- reaction Ru(dmbd)(CO)3* → Ru(CO)3* + dmbd* on Ru(10-15) precovered with 11.8 H per nm², 1.69 nm² cell, dmbd: 2,3-dimethylbutadiene: rev-vdW-DF2 (remark: this method missed its lab check on clean surfaces' barriers; the clean surface was searched harder than the layer; DFT didn't follow the whole path; it binds differently on the clean surface) coverage-induced shift of the transition-state energy from its clean-surface value, both relative to the gas phase 2.19 eV